{"formula": "orthorhombic hafnium tantalum molybdenum silicide Hf2TaMoSi2", "sg": "Pmc21, orthorhombic", "case": "neutral Ta interstitial, calculated in a cell of 24 atoms", "xc": "r²SCAN", "density of states within about 0.4 eV of the Fermi level [states/eV per atom]": 0.341}
{"formula": "orthorhombic ZrRhGa intermetallic", "sg": "Amm2, orthorhombic", "xc": "AM05", "density of states within about 0.4 eV of the Fermi level [states/eV per atom]": 0.744}
{"formula": "monoclinic Mg8YAg4 intermetallic", "sg": "C2/m, monoclinic", "case": "Li incorporated on the Mg sublattice (12-fold site), sublattice concentration 1/16", "xc": "GGA-PBEsol", "density of states within about 0.4 eV of the Fermi level [states/eV per atom]": 0.500}
{"formula": "trigonal CoAl3 intermetallic", "sg": "P-3m1, trigonal", "case": "neutral Al vacancy (12-fold site), calculated in a cell of 36 atoms", "xc": "r²SCAN", "density of states within about 0.4 eV of the Fermi level [states/eV per atom]": 0.496, "spin polarisation near the Fermi level [%]": -27.84, "largest spin moment on one atom [μB]": 1.087}
{"formula": "tetragonal Hf2NbPd9 intermetallic", "sg": "P4/mmm, tetragonal", "xc": "r²SCAN+SOC", "density of states within about 0.4 eV of the Fermi level [states/eV per atom]": 0.711}
{"formula": "rhombohedral tantalum niobium tungsten sulfide TaNb2WS8", "sg": "R3m, rhombohedral", "xc": "GFN1-xTB (tight binding)", "remark": "doubtful: it relaxed to a cell whose proportions differ from the given one's by over 8%", "density of states within about 0.4 eV of the Fermi level [states/eV per atom]": 0.682}
{"formula": "Sc4AsBi3", "sg": "Cmmm", "xc": "v2-sregTM", "density of states within about 0.4 eV of the Fermi level [states/eV per atom]": 0.235}
{"formula": "Pd2CoNiGe2", "sg": "P-4m2", "xc": "r²SCAN+rVV10", "density of states within about 0.4 eV of the Fermi level [states/eV per atom]": 0.462}
{"formula": "monoclinic Ti12FeCo3 intermetallic", "sg": "C2/m, monoclinic", "xc": "GGA-PBEsol", "density of states within about 0.4 eV of the Fermi level [states/eV per atom]": 1.194, "energy of mixing from Ti3Fe and Ti3Co in the Immm structure [meV/atom]": 2.093}
{"formula": "trigonal Ti3Ta2NbRu6 intermetallic", "sg": "P-3m1, trigonal", "case": "neutral Nb-on-Ru antisite defect (next to 1 Nb, 3 Ta and 4 Ti), calculated in a cell of 36 atoms", "xc": "r²SCAN+D3(BJ)-ATM+SOC", "density of states within about 0.4 eV of the Fermi level [states/eV per atom]": 0.730}
{"formula": "hexagonal Mn4AuSiC2", "sg": "P-6m2, hexagonal", "case": "neutral Si-on-Mn antisite defect (site 1 of 2), calculated in a cell of 32 atoms", "xc": "GGA-PBEsol", "density of states within about 0.4 eV of the Fermi level [states/eV per atom]": 0.677, "spin polarisation near the Fermi level [%]": -16.46, "net spin moment of the cell [μB]": 25.49, "largest spin moment on one atom [μB]": 2.135}
{"formula": "rhombohedral Ag3Cu4 intermetallic", "sg": "R3, rhombohedral", "case": "Li incorporated on the Cu sublattice (site 1 of 2), doped with 25% lithium", "xc": "LDA+SOC", "density of states within about 0.4 eV of the Fermi level [states/eV per atom]": 0.280}
{"formula": "orthorhombic Sr5Pd2Sn intermetallic", "sg": "Fmmm, orthorhombic", "case": "neutral Sn-on-Pd antisite defect, calculated in a cell of 32 atoms", "xc": "rev-vdW-DF2", "density of states within about 0.4 eV of the Fermi level [states/eV per atom]": 0.553}
{"formula": "tetragonal La2AuGa7 intermetallic", "sg": "P-4m2, tetragonal", "xc": "HISS", "density of states within about 0.4 eV of the Fermi level [states/eV per atom]": 0.204}
{"formula": "orthorhombic Ag14GaSn intermetallic", "sg": "Amm2, orthorhombic", "case": "neutral Ag vacancy (site 7 of 7), calculated in a cell of 32 atoms", "xc": "r²SCAN", "density of states within about 0.4 eV of the Fermi level [states/eV per atom]": 0.279}
{"formula": "rhombohedral La2Co intermetallic", "sg": "R-3m, rhombohedral", "xc": "GGA-PBEsol", "density of states within about 0.4 eV of the Fermi level [states/eV per atom]": 0.961}
{"formula": "orthorhombic Pt2NiCu5 intermetallic", "sg": "Pbam, orthorhombic", "xc": "HISS", "density of states within about 0.4 eV of the Fermi level [states/eV per atom]": 0.328}
{"formula": "orthorhombic lanthanum indium germanide La2InGe", "sg": "Amm2, orthorhombic", "xc": "HSE", "density of states within about 0.4 eV of the Fermi level [states/eV per atom]": 0.681}
{"formula": "Ni3AuIn2", "sg": "P-6m2", "xc": "TM", "density of states within about 0.4 eV of the Fermi level [states/eV per atom]": 0.732}
{"formula": "tetragonal Sr2Pd4Zn3Al intermetallic", "sg": "P-4m2, tetragonal", "xc": "GGA-PBEsol", "density of states within about 0.4 eV of the Fermi level [states/eV per atom]": 0.398}
{"formula": "cubic sodium platinum oxide NaPt3O4", "sg": "Pm-3n, cubic", "xc": "r²SCAN+rVV10", "density of states within about 0.4 eV of the Fermi level [states/eV per atom]": 0.172}
{"formula": "B2 RuSi", "xc": "BEEF-vdW", "density of states within about 0.4 eV of the Fermi level [states/eV per atom]": 0.167}
{"formula": "tetragonal yttrium gallium silicide Y2GaSi2", "sg": "P4/mbm, tetragonal", "case": "Sn incorporated on the Ga sublattice, sublattice concentration 1/6", "xc": "DFT-LDA", "density of states within about 0.4 eV of the Fermi level [states/eV per atom]": 0.388}
{"formula": "Chevrel-phase SrMo6Se8", "case": "Cr incorporated on the Mo sublattice, sublattice concentration 1/12", "xc": "GGA-PBEsol", "density of states within about 0.4 eV of the Fermi level [states/eV per atom]": 0.431}